Simulation summary

r²SCAN+rVV10 predicts that Ag2KPSSe3 (space group Cm) has a formation energy from the elements of -0.49 eV atom⁻¹. r²SCAN+rVV10 predicts that Br8Sn3Sr (space group R-3m) has an electron density-of-states effective mass of 1.1 m0, an effective density of states in the conduction band at 300 K of 2.8e+19 cm⁻³, a splitting between the lowest and second-lowest conduction bands of 0.55 eV, a mh* of 1.2 m0, a valence band DOS mass of 3.1 m0 and an effective density of states in the valence band at 300 K of 1.4e+20 cm⁻³. r²SCAN gives AuGa3Sc2 (space group Pmm2) a ρλ product along the least favorable axis of 22.0 ×10⁻¹⁶ Ω m² and a charge-current spin polarization Pj of -3 %. r²SCAN gives RuSc6Sn2 (space group P-62m) a D(EF) with spin-orbit interaction of 0.46 per eV per atom. r²SCAN predicts that OTi12Zr6 (space group R-3m) has an average Bader charge of Zr of -0.09 e, an average Bader charge of Ti of 0.17 e and an average Bader charge of O of -1.50 e. r²SCAN predicts that AlGa2Ni4Sc (space group R-3m) has a per-atom electron population of the occupied Ga(4p) states of 2.6, an occupied Ga 4p band centre relative to EF of -3.87 eV, a per-atom electron population of the occupied Al(3p) states of 2.3 and an occupied Al 3p band centre relative to EF of -4.70 eV. r²SCAN gives Zr5Al (space group Cmmm) an interband imaginary permittivity ε″ at 3 eV of 16 and an interband imaginary permittivity ε″ at 5 eV of 7.0. r²SCAN gives HfIr2Mg (space group P4/mmm) a real part of the dielectric function at 633 nm of -5.9 and an absorptive part ε2 of the complex permittivity for 633 nm light of 25.